{"formula": "2H-WTe2", "case": "-3% biaxial strain in the (0001) plane", "xc": "PBE+rVV10L", "strain energy [meV/atom]": 23.39, "mean in-plane stress σ_∥ (positive = tensile) [GPa]": -5.138}